Compound & Symmetry & Case & Functional & Mean outward NN displacement Δr around the defect [Å] & Largest displacement magnitude among host-lattice atoms [Å] \\
\hline
Li₆SbAs & R3̄m, #166 & neutral missing As atom, simulation box of 32 atoms & DFT (PBEsol) & -0.002 & 0.137 \\
SrMgSe₂ & R3̄m, #166 & neutral missing Se atom, -1.5% equibiaxial strain in (0001) ∥ cubic {111}, supercell size: 28 atoms & DFT (PBEsol) & -0.059 & 0.069 \\